Computed values

Within AM05, the (010) Br₄I₂Rb₂Ti surface [C2/m] (7.5 Å thick) (remark: doubtful: it includes the strain energy of another functional's geometry) is found to have a surface energy of 0.07 J/m2.
Within SevenNet-0+D3(BJ) (machine-learned potential), neutral Cᵢ in ordered Hf₀.₅Zr₀.₅Zn [P4/mmm] (32 atoms per supercell, pure elements as reference) is found to have a formation energy of 0.36 eV.